Computed values

PBEsol on HSE06 bands + spin-orbit coupling predicts that orthorhombic B<sub>2</sub>NP (#26) (remark: doubtful) has a μ<sub>p</sub> at 300 K (isotropic average) of 887.0 cm²/(V s). HSE06 predicts that tetragonal ordered Nb<sub>4</sub>Al<sub>0.5</sub>Ga<sub>0.5</sub>Ge (#89) has an average DOS within approximately ±0.4 eV of the Fermi level of 0.537 states/eV per atom. PBEsol gives tetragonal CN<sub>2</sub>Zn (#122) (uniaxially strained by -1.5% along [110]) (remark: without LO-TO splitting) a highest Γ-point phonon frequency of 2093 cm⁻¹. r2SCAN predicts that rhombohedral As<sub>3</sub>KMg<sub>4</sub> (#166) (using the KMg<sub>4</sub>Sb<sub>3</sub> cell parameters) (remark: without LO-TO splitting) has a highest Γ-point phonon frequency of 327 cm⁻¹. HSE06 predicts that rhombohedral C<sub>2</sub>MgMnO<sub>6</sub> (#148) ((10-10) in-plane biaxial strain of -0.5%) has an average volume per atom of 9.8 Å^3/atom. HSE06+D3(BJ) predicts that monoclinic HfS<sub>6</sub>TiZr (#8) has a theoretical minimum direct energy gap of 1.110 eV and a directional harmonic mean hole mass ⟨1/m<sub>h</sub>*⟩⁻¹ of 0.551 m0. r2SCAN gives trigonal Al<sub>9</sub>Nb<sub>2</sub>Ti (#164) an average DOS within approximately ±0.4 eV of the Fermi level of 0.500 states/eV per atom, a modulus of rigidity (Hill average) of 77.74 GPa, a VRH Young's modulus of 194.0 GPa, a maximum phonon frequency at Γ (simulation cell) of 360.0 cm⁻¹, an E<sub>mix</sub> (ref. TiAl<sub>3</sub> and NbAl<sub>3</sub>, both Pm-3m) of -0.303 meV per atom and a ν<sub>VRH</sub> of 0.248. PBEsol gives orthorhombic Li<sub>2</sub>Mg (#63) a lowest q = 0 optical phonon frequency ν<sub>opt</sub> (minus sign if imaginary) of 58.69 cm⁻¹. r²SCAN+SOC gives orthorhombic MoPbSn (#46) a heat of formation of 0.24 eV atom⁻¹. HSE06 gives YCo2Si2 (I4/mmm) an average DOS within approximately ±0.2 eV of the Fermi level of 0.228 states/eV per atom. revTPSS predicts that tetragonal AuNiPdSn (#119) (remark: doubtful: it includes the strain energy of another functional's geometry) has a heat of formation of -0.30 eV atom⁻¹. AM05 gives β1-Ni<sub>3</sub>Si (uniaxially strained by +2% along [110]) an average DOS within approximately ±0.2 eV of the Fermi level of 0.558 states/eV per atom and a mean Fermi velocity ⟨v<sub>F</sub>⟩ of 1.510 10⁵ m/s. CHGNet 0.3.0 (machine-learned potential) predicts that tetragonal BaCoCu<sub>2</sub>O<sub>4</sub> (#123) has an average volume per atom of 15.2 Å^3/atom. r2SCAN predicts that rhombohedral AlGa<sub>4</sub>N<sub>3</sub>Sb<sub>2</sub> (#160) has a heat of formation of -0.40 eV atom⁻¹. MACE-MPA-0+D3(BJ) (machine-learned potential) predicts that orthorhombic In<sub>2</sub>O<sub>8</sub>SnTe (#65) (P = 6 GPa) (remark: without LO-TO splitting) has a highest Γ-point phonon frequency of 759 cm⁻¹. PET-OMAD-S (machine-learned potential) gives Ba5SrS2Se4 (C2/m) an average volume per atom of 33.3 Å^3/atom.